1. a Si dangling bond (backed by three Si) with B in place of the Si near the interface of nitrided SiO2 on Si(001), 1.4 Å into the Si from interface 1: HISS (remark: one site in one model; the same calculation in HSE06 missed its lab check) thermodynamic transition level ε(0/-1) relative to the Si valence band maximum 1.22 eV